Simulation summary

VASP (RPBE) gives Cu/Ru(0001) at 80 °C and 100 Pa (remark: counted from water less hydrogen) an energy of O* of 0.77 eV.
VASP (RPBE) predicts that ruthenium (0001) with an overlayer of platinum (strain −1%, temperature 160 °C, pressure 10000 Pa) (remark: counted from water less hydrogen) has an energy of O* of 1.95 eV.